First-principles data

Compound  Space group  System  Functional  Remark  Electron-wind coefficient K = Z*_wind ρ for current along the jump (negative for a push along the electron flow) [μΩ·cm]
Ru  P63/mmc  jump of one solute V atom into a neighboring Ru vacancy, 2.7 Å jump with fractional vector 1, 1, 0  PBEsol + a wind-force scattering model  the same calculation in r2SCAN missed its lab check; its sign is often wrong in transition metals  128